SevenNet-0 (machine-learned potential) gives Mo1 Nb1 P3 Ta1 (#146) (biaxial ε$_{∥}$ = -0.8%, (10$\bar{1}$0) plane) an energy difference ΔE with respect to the unstrained lattice of 1.892 meV atom⁻¹ and a mean in-plane stress σ$_{∥}$ (positive = tensile) of -2.373 GPa.
EAM (force field) predicts that WMoAl10 (P312) (-2% biaxial strain in the (10-10) plane) has an energy difference ΔE with respect to the unstrained lattice of 4.323 meV atom⁻¹ and a mean in-plane stress σ$_{∥}$ (positive = tensile) of -2.031 GPa.